DFT results

crystal; space group; case; theory; remark; result; lab value
Cu2MnSnTeSe3; Cm; -; PBEsol; without LO-TO splitting; top optical phonon 236 cm⁻¹; -
TiNiGe; Pnma; [010] axis strained by +2%, remaining dimensions unchanged; r2SCAN; without LO-TO splitting; top optical phonon 299 cm⁻¹; -
SnAu2InSb2; P-4m2; -; AM05; -; volume 25 Å³ per atom; -
PtCd5; Cmmm; -; PBEsol; -; "density 11.17 g/cm³; mean distance to the nearest neighbour 2.932 Å; lattice constant a 4.213 Å; lattice constant b 12.70 Å; lattice constant c 4.209 Å; mean distance from the Cd site to its 12 nearest neighbours 2.990 Å"; -
delta1-molybdenum mononitride; -; -; LDA; -; energy of formation -0.7 eV per atom; MoN (phase not stated): formation enthalpy = -17 kcal/mol
Ga3AlAs2Sb2; Pmm2; -; r2SCAN; -; computed band gap 0.4 eV; -
Y3PdZn2; P4/mmm; -; AM05; -; density of states within about 0.2 eV of the Fermi level 0.694 states/eV per atom; -
Pb3HgSe3Te; R3m; -; MACE-MPA-0 (machine-learned potential); -; volume 30 Å³ per atom; -
Li4AgCl5; R3m; -; r2SCAN+D4; -; volume 21 Å³ per atom; -
ordered Si0.25Ge0.75C; Pm; -; HSE06; -; "density of states within about 0.4 eV of the Fermi level 0.178 states/eV per atom; highest zone-centre vibration of the computed cell 1381 cm⁻¹"; -
SnHgS2; P3m1; uniaxially strained by +1% along [11-20]; r2SCAN; "doubtful: it relaxed to a cell whose proportions differ from the given one's by over 8%; without LO-TO splitting"; top optical phonon 347 cm⁻¹; -
MgZnCuInS4; I-4; -; r2SCAN; -; volume 21 Å³ per atom; -
Ti8Si5C; I-4; -; PBEsol; -; volume 14 Å³ per atom; -
ZrSiC2; P3m1; -; LDA; -; volume 13 Å³ per atom; -
LiTlCl2; Cmcm; -; SevenNet-l3i5 (machine-learned potential); -; energy of formation -1.4 eV per atom; -
Fr2CsH3; I4/mmm; -; LDA+SOC; -; mean electron mass 0.35 electron masses; -